Computed values

* C4H6I2N2Zn (Cmcm): RS-DDH calculated band gap 6.68 eV
* C6H4Br2O2Se (Pc), at 1 GPa: r²SCAN+D3(BJ)-ATM (remark: doubtful) hole mass (harmonic mean over directions) 4.391 m_e